film of BaAgSb(0001) on MoSe2(0001) | r2SCAN+rVV10 | work of separation (WoS) 0.478 J/m² | shortest interfacial contact distance 3.25 Å | interface dipole Δ -2.52 eV
MoSi2N4 on SnS | r2SCAN+rVV10 with HSE06 band edges (remark: this method failed a lab check: barrier for holes) | barrier height for holes going from SnS to MoSi2N4 0.981 eV
film of TiC(100) on Be2C(111) | r2SCAN+rVV10 (remark: this method failed a lab check: work of separation) | work of separation (WoS) 1.13 J/m²
film of ε-GaSe(0001) on SnO(001) | r2SCAN+rVV10 | work of separation (WoS) 0.197 J/m² | shortest interfacial contact distance 3.90 Å | interface dipole Δ -0.0207 eV